| Crystal | System | Theory | Remark | Adsorption energy of the reacted state relative to the gas-phase molecule (negative if exothermic) [eV] |
|---|---|---|---|---|
| GaMe3 adsorbed on amorphous Al2O3 with 7.2 F per nm² | coverage 0.90 per nm², reacted: split into GaC2H6 (on F) and CH3 (on Al), 1 Ga-C bond opened | r²SCAN+rVV10 | not checked against measurements; one small patch, and a learned potential made the glass; the surface is metastable, as it has a lower form; other products may be lower | -1.15 |
| Cl₂ adsorbed on clean Si(100)-(2×2), primitive cell, buckled dimers | coverage 0.85 per nm², reacted: split into 2 × Cl (on Si), 1 Cl-Cl bond opened | r²SCAN+rVV10 | this method missed its lab check | -5.67 |
| butanal adsorbed on amorphous SiO2 with 4.1 Si-CH3 per nm² | coverage 0.69 per nm², reacted: C5H11O (with CH3 from the surface, on Si) | RPBE-D3//r²SCAN+rVV10 | not checked against measurements; one small patch, and a learned potential made the glass; other products may be lower | -1.64 |
| Ta(NtBu)(NEt2)3 adsorbed on hydroxylated anatase TiO2(001), with 4.7 terminal OH per nm² | coverage 0.39 per nm², reacted: TaC16H40N4 (with H from the surface, unbound) | r²SCAN+rVV10 | not checked against measurements; the real surface's reconstruction is left out; other products may be lower | -2.04 |
| Sn(NMe2)4 adsorbed on hydroxylated monoclinic HfO2(-111), with 2.3 terminal OH and 2.3 bridging OH per nm² | coverage 0.76 per nm², reacted: SnC8H25N4 (with H from the surface, on Hf and O) | ωB97M-V//r²SCAN+rVV10 | not checked against measurements; other products may be lower | -2.76 |
| SiH₂Cl₂/c-TaN(100), clean surface, distorted | coverage 0.65 per nm², reacted: split into SiH2Cl (on Ta) and Cl (on Ta), 1 Si-Cl bond opened | r²SCAN+rVV10 | this method missed its lab check; the thin slab distorts; the surface is metastable, as it has a lower form; other products may be lower | -3.13 |
| ClF₃ on Ge(100)-(2×1) with each dimer atom capped by a single Cl | coverage 0.78 per nm², reacted: split into Cl (on Ge) and 3 × F (on Ge), 3 Cl-F bonds opened | HSE06-D3//r²SCAN+rVV10 | not checked against measurements; other products may be lower | -7.40 |
| ZnEt2 adsorbed on Si0.5Ge0.5(100)-(2×1), with one Cl on each dimer atom | coverage 0.82 per nm², reacted: split into ZnC2H5Cl (with Cl from the surface, on Cl) and C2H5 (on Ge), 1 Zn-C bond opened | r²SCAN+rVV10 | not checked against measurements; one random arrangement of the alloy; other products may be lower | -1.65 |